clean Mo(110), surface Mo atom (bonded to 10 Mo, and to S of the adsorbate; 0.1 Å above the adsorbate-free surface's top heavy atom; one of 2 alike) beside intact adsorbed EtSH, adsorbed at a surface density of 0.89 × 10¹⁴ per cm² / RPBE ΔSCF on r²SCAN+rVV10 geometries (remark: its lab check passed, but had no case like this; at best metastable, as a reacted form is lower) / binding energy of the Mo 3d5/2 photoemission line (zero at the Fermi level, calibrated using one measured line) 227.71 eV / XPS chemical shift of Mo 3d5/2 from the substrate component -0.19 eV